{"formula": "HfCr2", "sg": "Fd-3m", "case": "no spin", "xc": "r²SCAN", "bulk modulus [GPa]": 202}
{"formula": "tetragonal SrMg₈Al₄", "sg": "I4/mmm", "xc": "r²SCAN", "bulk modulus [GPa]": 47}
{"formula": "trigonal MnFeSi", "sg": "P3m1", "xc": "r²SCAN", "bulk modulus [GPa]": 179}
{"formula": "monoclinic Sr₂GdMoO₆", "sg": "P2₁/c", "xc": "r²SCAN+U", "bulk modulus [GPa]": 142}
{"formula": "monoclinic IrTe₂", "sg": "C2/m", "xc": "r²SCAN+rVV10", "bulk modulus [GPa]": 101, "expt.": "IrTe2 (P-3m1): bulk modulus 126 GPa"}
{"formula": "Hf2N", "sg": "P-3m1", "xc": "r²SCAN", "bulk modulus [GPa]": 189}
{"formula": "hexagonal BaPd₂Ga₃", "sg": "P6/mmm", "xc": "r²SCAN", "bulk modulus [GPa]": 84}
{"formula": "Pt2HfSi", "sg": "Pnma", "xc": "r²SCAN", "bulk modulus [GPa]": 216}